First-principles data

HSE06+D3(BJ) run on Ga7 In1 S3 Se5 in P3m1, No. 156, V_S⁰ (site 2 of 3), cell size N_atoms = 48 finished: calculated maximum bandgap in the neighbourhood of the Fermi energy = 1.414 eV, calculated E_LUMO − E_HOMO = 1.414 eV
DFT (LDA) run on Au3 Pd1 Sr4 Zn4 in Pm, No. 6 finished: electronic density of states near the Fermi level (within about 0.4 eV) = 0.532 states/eV per atom